binary-encounter-Bethe (BEB) theory on Hartree-Fock orbitals with an ωB97M-V threshold gives gaseous ZnMe(OCH2CF3) (name: methyl(2,2,2-trifluoroethoxo)zinc) (remark: this method missed its lab check) a peak total electron-impact ionization cross section of 13.2 Å².
DFT-r2SCAN gives an added sulfur atom in amorphous Ti37Al27C36 (in one cell, at the highest saddle of the easiest endless path, with nearby atoms Al 2.39, Al 2.41, Ti 2.45, Ti 2.45, Ti 2.55, Al 2.74 Å away) (remark: a learned potential made the glass; no mode is imaginary here, as the unstable one also moves the host) a vibrational frequency of S in the fixed host (lowest of three modes) of 240 cm⁻¹, a vibrational frequency of S in the fixed host (middle of three modes) of 276 cm⁻¹ and a vibrational frequency of S in the fixed host (highest of three modes) of 308 cm⁻¹.
r2SCAN+rVV10 predicts that the reaction Si-O + H2S → Si-SH + H-O of one molecule with one Si-O bond in amorphous SiOCN with 11% H (modelled as Si40O40N18C10H14) (at one 1.63 Å bond picked for a low transition state, with the attacked Si bonded to 4 O, and the leaving O to 2 Si at an angle of 144° to the bond, in the product) (remark: the glass is a bond-switching model) has a distance from the attacked Si to the leaving O of 3.05 Å, a distance from the attacked Si to the molecule's S of 2.11 Å, a distance from the molecule's S to the transferred H of 3.95 Å and a distance from the leaving O to the transferred H of 0.98 Å.
ωB97X-D3(BJ) gives a gas-phase ligand-exchange intermediate for HfF4 + Al(N(CH3)2)3 → Hf(N(CH3)2)F3 + Al(N(CH3)2)2F (2S+1 = 1, both reactant-side and product-side bonds present) an entropy at 298 K and 1 bar relative to the separated reactants of -178.2 J/(mol K), a Hf-N distance (additional bond between the two reactants) of 2.37 Å, a Hf-N Mayer bond order (additional bond between the two reactants) of 0.44 and a total Hirshfeld charge on the first reactant's atoms of -0.25 e.
a collision-limit estimate on ωB97M-V//PBE0-D3(BJ) with Lindemann falloff predicts that the gas-phase reaction CH2CNCCH → CHCNC + CH2 (remark: not checked against measurements; the products need a change of spin) has a log10 of an upper bound on the rate constant in s⁻¹ (300 °C, in 100 Pa of N2) of -18.8.
PBEsol ΔSCF on r2SCAN geometries gives an N atom (bonded to 4 Ti at 1.95 to 2.08 Å; 2.2 Å from the defect's centre; in the electrode's outer plane) at a Ti vacancy (in the electrode's outer plane) in a stack of amorphous SiO2 between TiN(001) electrodes with 1.7 more O per nm² (remark: atoms' shifts narrowly missed their lab check; one small model of the interface) a core-level N 1s binding-energy shift (relative to the same atom without the defect) of -0.67 eV, an initial-state part of the N 1s shift (relative to the same atom without the defect) of -0.62 eV and a final-state (screening) part of the N 1s shift (relative to the same atom without the defect) of -0.05 eV.
DFT (LDA) gives a 6-layer stack of BN in Ab Bc Ca Bc Ab Bc stacking (sites labeled bottom to top, uppercase for anions and lowercase for cations) (remark: not checked against measurements) a lattice constant (fixed at the lone layer's) of 2.489 Å, an electrostatic potential step (vacuum above minus below) of 151.1 mV and an out-of-plane 2D polarization (positive upward) of 1.338 pC/m.
DFT-r2SCAN gives an O atom (bonded to 2 In and 1 Ga; 3.32 Å from the defect) at an O vacancy holding two H (charge +2; as one H on metal and a hydroxyl; the missing O was bonded to 1 In and 2 Ga; nearest metals Ga at 1.8 Å, In at 2.2 Å, Ga at 2.5 Å, Ga at 3.4 Å and Ga at 3.8 Å) in a-In–Ga–Zn–O with cation ratio In:Ga:Zn = 2:3:1 (remark: such values missed their lab check; a learned potential made the glass; the sign means little, as η is near 1) a quadrupole coupling C_Q of ¹⁷O of 3.46 MHz and a field-gradient asymmetry η of 0.93.